When a positively charged hydrogen interstitial bound to N at the 180° domain wall on the (10-10) plane of wurtzite AlN (IDB* zigzag wall, q = +1, 93 Å² of wall per defect, wall kept planar as it moves) is calculated with LDA on r²SCAN+rVV10 geometries (remark: not checked against measurements; the defect partly reverses its neighbours; uncorrected for its images' field, which can attract the wall), the barrier to the wall stepping through the defect in the more favourable direction is 2.325 eV, the barrier to the wall stepping through the defect in the less favourable direction is 3.028 eV, the overall energy barrier for the domain wall to pass the defect, easier direction is 3.583 eV and the overall barrier to wall passage through the defect, higher-barrier direction is 3.604 eV.
We ran CCSD(T)//PBE0-D3(BJ) on the gas-phase reaction [Bi(OH)3]2 → 2 Bi(OH)3 (remark: not checked against measurements) and found that its heat of dissociation at 298 K is 89.5 kJ mol⁻¹.
We ran r²SCAN-D4/SMD//B3LYP-D4 on the breaking of the Si–O linkage by the HF2⁻ ion in water for phosphosilicate glass modeled as the SiF3-OPO(OH)2 cluster (3 additional explicit water molecules, 1 M etchant, associative mechanism) (remark: this method missed its lab check) and found that its Gibbs free energy barrier at 25 °C (largest rise from the reactants or any preceding minimum) is 35.8 kJ mol⁻¹ and its base-10 logarithm of the per-bond Eyring rate in s⁻¹ at 25 °C and an etchant concentration of 1 mol L⁻¹ is 6.5.
When Ta(CH3O)4N adsorbed on N-terminated ε-TaN(10-11) is calculated with optB88-vdW//rev-vdW-DF2 (remark: the same calculation in rev-vdW-DF2 missed its lab check), the E_form (ref. Ta(s), CH4(g), H2O(g), NH3(g), H2(g)) is -4.03 eV.
When the reaction [C4H7O]* + Ru(tmm)(CO)3 → [C4H7O]Ru(tmm)(CO)2* + CO (Ru(tmm)(CO)3 = tricarbonyl(trimethylenemethane)ruthenium) at a full inhibitor layer of butanal (bound by butanal → C4H7O* + ½ H2; 5.9 per nm²) on Mo(110) (clean surface) (1.54 nm² surface unit cell, gas-phase pressure of 10 Pa) is calculated with transition-state theory on rev-vdW-DF2//r²SCAN+rVV10 (remark: not checked against measurements; a structure isn't fully relaxed; from a constrained structure, not a true saddle; with estimated vibrations), the common logarithm of the forward reaction rate coefficient (per second, from the adsorbed state) at 250 °C is -36.8.
We ran r²SCAN+rVV10 on rescaled r²SCAN geometries on N migration by the interstitial mechanism in Cu (Fm-3m) (remark: the same calculation in r2SCAN missed its lab check on diffusivities) and found that its 3D migration energy barrier Em without zero-point correction is 1.13 eV and its 3D diffusion barrier with r2SCAN zero-point correction is 1.10 eV.
We ran scalar-relativistic CCSD(T) on an isolated neutral Mg–Te atom pair (head-on approach along the lowest potential curve found, at the stated c.m. energy) (remark: not checked against measurements; the basis may hold a barely bound electron too tightly) and found that its minimum internuclear distance at a collision energy of 3000 eV is 0.3572 Å.
When the reaction Ge2H6(g) → GeH3* + GeH3* (dissociative adsorption; GeH3 goes to the Si atom and GeH3 to the C atom) at the two atoms of one dimer (bare Si and bare C) on otherwise H-saturated Si(001)(2×1) (in-plane supercell area 2.36 nm²) is calculated with HSE06-D3(BJ)//r²SCAN+rVV10 (remark: not checked against measurements; other bonds change too; the product isn't quite the equation's), the reaction energy relative to the separated reactants is -1.27 eV.
When the second intermediate in the aqueous cleavage of the Si-O bond of SiF2-O in the ring SiF2O(SiH2O)3 (a cluster model of SiO2) by acid hydrolysis with H3O⁺ (3 further explicit waters, etchant at 1 mol/L, associative path; at this point: adduct) is calculated with ωB97M-V/SMD//B3LYP-D4, the Si-O Wiberg bond order (bond to the leaving group) is 0.69, the partial charge on the central Si from IAO population analysis is 1.96 e and the charge of the departing O atom in the intrinsic atomic orbital basis is -1.01 e.
We ran r²SCAN on r²SCAN+rVV10 geometries on a free-standing (101) film of 6 cation layers cut from tetragonal (P42/nmc) ZrO2 (indexed on a 3.6 × 3.6 × 5.2 Å cell, bare, doped with 2 Gd for Zr and 1 O vacancy per 45 Å² cell, dopants in the middle layers) (remark: not checked against measurements; the doped film is only metastable) and found that its solution energy with chemical potentials set by bixbyite-type Gd2O3 and m-ZrO2 is -0.166 eV per Gd and its absolute difference in vacuum-level step between the doped and undoped films is 0.05 eV.
When acac adsorbed on Al/Co-terminated CoAl(110) (acac: acetylacetonate) is calculated with r²SCAN+rVV10//rev-vdW-DF2 (remark: the same calculation in rev-vdW-DF2 missed its lab check; the slab's lower magnetic state isn't used), the formation energy taking CH4(g), H2O(g) and H2(g) as reference states is 3.83 eV.
We ran scalar-relativistic Hartree-Fock on an isolated pair of neutral Si and Zn atoms (lowest electronic state found, relative to the separate atoms) (remark: not checked against measurements) and found that its interaction energy ΔE_int at 1.8 Å is 2.587 eV, its interaction energy ΔE_int at 2 Å is 0.795 eV and its interaction energy ΔE_int at 2.2 Å is 0.002 eV.
When cyclo[CH2CH2CH2CHCH](ads) on CoSi2(111), Si-terminated is calculated with r²SCAN+rVV10//rev-vdW-DF2 (remark: the same calculation in rev-vdW-DF2 missed its lab check), the adsorption energy, with more negative values meaning stronger binding is -1.06 eV and the E_f (vs. CH4(g), H2(g)) is 4.36 eV.
We ran ωB97M-V/C-PCM//B3LYP-D4 on Si–N bond cleavage by aqueous NH2O⁻ in the silicon nitride cluster model SiF3-N(SiH3)2 (3 additional explicit water molecules, 1 M etchant, associative mechanism) (remark: this method missed its lab check; in ωB97M-V/SMD it lies below a neighboring minimum, so is no barrier from that side) and found that its ΔG‡ of the Si-N bond-breaking transition state TS6 with respect to the separated reactants at 25 °C is -74.4 kJ mol⁻¹.
We ran PBE0-D3(BJ)/SMD//B3LYP-D4 with 12 explicit outer waters on [Zn(C2H3O2)(H2O)5]⁺ = [Zn(C2H3O2)(OH)(H2O)3] + H2O + H⁺ (aqueous) (ligand, in any protonation state: acetate) (remark: the same calculation in ωB97M-V/SMD missed its lab check; the method's mean absolute error on like measurements is 2.2 log units) and found that its pKa (25 °C) is 5.6.
We ran r²SCAN+rVV10 on a rearranged form of bare C54-TiSi2(001), after adsorbing 0.6 H per nm² (1.57 nm² slab cell) and found that its initial-state mean Bader charge of the surface silicon atoms that go on to bond 1 added H is -0.52 e, its final-state mean Bader charge of surface silicon bonded to 1 added H is 0.14 e, its mean length of the intact back bonds to Si, Ti before the modification (surface Si bonded to 1 H of the added atoms) is 2.619 Å and its mean length of the intact back bonds to Si, Ti after the modification (surface Si bonded to 1 H of the added atoms) is 2.604 Å.
When diffusion of the pair of substitutional S and a vacancy on Al sites in bulk CsCl-type IrAl is calculated with RPBE (remark: not checked against measurements), the migration energy (Em) is 1.90 eV.
When substitutional Mn on the Ga site in beta-gallium sesquioxide (C2/m) (charge 0, spin 2, on the Ga site with 6 O at a mean 2.00 Å, about C1 symmetry, nucleus: Ga with 4 O at 1.83 to 1.87 Å, 3.28 Å from the atom with the most spin, mean of 2 alike) is calculated with PBEsol on HSE06 geometries (remark: the isotropic part lacks core polarization), the Fermi contact term for ⁶⁹Ga is 9.31 MHz and the ⁶⁹Ga anisotropic hyperfine parameter b (A∥ = a + 2b) is 0.76 MHz.
We ran r²SCAN on a F interstitial defect in quartz (silicon(IV) oxide) (P3221) (remark: the guest may have taken a host atom's site) and found that its fluorine Bader net charge at a total defect charge of +1 is -0.90 e.
When an O atom (bonded to 1 Ga and 3 Zn; to 1 Ga and 2 Zn without the defect; 3.81 Å from the defect) at an O vacancy (charge 0; the missing O was bonded to 1 In, 1 Ga and 2 Zn; nearest metals Ga at 1.7 Å, Zn at 1.8 Å, Zn at 2.3 Å, In at 2.4 Å and Zn at 3.2 Å) in amorphous InGaZnO4 is calculated with r²SCAN (remark: such values missed their lab check; a learned potential made the glass), the C_Q (e²qQ/h) of ¹⁷O is -2.63 MHz and the electric-field-gradient (EFG) asymmetry η is 0.72.
We ran B2GP-PLYP-D3(BJ)//ωB97X-D3(BJ) on the gas-phase dissociation phenol → OPh + H (remark: not checked against measurements; spin-contaminated) and found that its 0 K bond dissociation energy is 3.77 eV.
We ran B2GP-PLYP-D3(BJ)//ωB97X-D3(BJ) on the gas-phase dissociative electron attachment e⁻ + GeMe3(CF3) → GeMe3 + CF3⁻ (remark: not checked against measurements) and found that its minimum energy thermochemically required for the reaction at 0 K is 1.86 eV.
When the etch step H2O2(g) → H2O (near the surface, with no covalent bond to it) + O (on the site's own Si and its neighbour Si), with the surface's Si-Si (the named bond) parted (the first reaction of H2O2 near the Si-Si chain bond of (*Si)(*SiH)SiF2; once the site has reacted with 1 HF) on Si(110) surface with each topmost Si atom bonded to one H atom (A_cell = 1.25 nm²) is calculated with HSE06-D3(BJ)//r²SCAN+rVV10 with a ωB97M-V cluster correction (remark: r2SCAN+rVV10 missed its lab check on barriers; another bond may react more easily), the activation energy from the adsorbed state is 0.82 eV, the ΔE‡ measured from the separated reactants is 0.51 eV and the reverse barrier is 6.25 eV.
When A15 GaNb3 (relaxed using the r2SCAN functional) is calculated with HSE06 + Boltzmann transport with a constant mean free path (remark: not checked against measurements; the lattice has imaginary phonons at 295 K in one or more functionals), the relative resistivity change in a transverse magnetic field (orbital effect, averaged over three axes, B times mean free path of 100 T nm) is 3.1 %, the relative resistivity change in a transverse magnetic field (orbital effect, averaged over three axes, B times mean free path of 1000 T nm) is 65 %, the longitudinal orbital MR (three-axis average, field × mean free path = 100 T nm) is 1.1 % and the longitudinal orbital MR (three-axis average, field × mean free path = 1000 T nm) is 10 %.
We ran r²SCAN+rVV10//rev-vdW-DF2 on the reaction Ti(NH2)Br4* → Ti(HBr)(NH)Br3* on N/Ti-terminated TiN(100) (remark: this method puts whole depositions too far uphill) and found that its ΔE_rxn (species adsorbed separately) is 1.33 eV.
We ran DD-RSH-CAM + a hydrogenic model with r²SCAN's band mass on a Na interstitial defect in monoclinic Al7InN8 (Cm) (ordered alloy) (remark: a lower state may be missing; this method missed its lab check) and found that its (+/0) donor level above the valence band is 5.17 eV and its (+/0) donor level below the conduction band is 0.05 eV.
When the gas-phase dissociative electron attachment e⁻ + Hf(NMe2)2(OEt) → Hf(NMe2)(OEt)⁻ + NMe2 is calculated with PBE0-D3(BJ)//ωB97X-D3(BJ) (remark: not checked against measurements), the minimum energy thermochemically required for the reaction at 0 K is 3.57 eV.
We ran optB88-vdW//rev-vdW-DF2 on RuSi(110) (CsCl type, Ru/Si-terminated): cyclo[CH(SiI3)CHCHCHCH]* → cyclo[CH(SiI2)CHCHCHCH]* + I* (remark: not checked against measurements) and found that its ΔE_rxn (species adsorbed separately) is -1.86 eV.
We ran HSE on substitutional Ga on the In site complexed with an In monovacancy in bixbyite diindium trioxide (Ia-3) (charge 0, spin 1/2, on the In site with 6 O at a mean 2.19 Å and the In site with 6 O at a mean 2.19 Å, about C1 symmetry, nucleus: In with 6 O at 2.09 to 2.49 Å, 2.49 Å from the atom with the most spin) (remark: the isotropic part lacks core polarization) and found that its ¹¹⁵In HFC tensor principal value closest to zero is -29.3 MHz, its A(¹¹⁵In) principal value (second largest in magnitude) is -30.7 MHz and its largest-magnitude principal value of the ¹¹⁵In hyperfine tensor is -31.7 MHz.
When an O atom (bonded to 1 In and 2 Ga; 3.18 Å from the defect) at an O vacancy (charge 0; the missing O was bonded to 3 Ga; nearest metals Ga at 1.6 Å, Ga at 1.7 Å, Ga at 2.4 Å, Ga at 2.8 Å and Ga at 3.2 Å) in amorphous multicomponent oxide with In, Ga and Zn cations in a mole ratio of 1:4:1 is calculated with LAK on r²SCAN geometries (remark: such values missed their lab check; a learned potential made the glass), the C_Q (e²qQ/h) of ¹⁷O is 5.20 MHz.
When monoclinic (P21/c) HfO2 with Sm on 18.8% of the cation sites and compensating vacancies on 4.69% of the O sites (stress-free, one quasi-random Hf26Sm6O61 cell) is calculated with HSE06 on r²SCAN+rVV10 geometries (remark: not checked against measurements; 4f levels left out), the calculated band gap (counting any defect levels) is 5.42 eV.
When loss of one H atom from adsorbed CH3NH2 to the surface, forming CH2NH2* and H*, on Al-terminated RuAl(100) is calculated with rev-vdW-DF2 (remark: this method missed its lab check), the transition-state energy referenced to the vapour-phase reactant is 0.36 eV.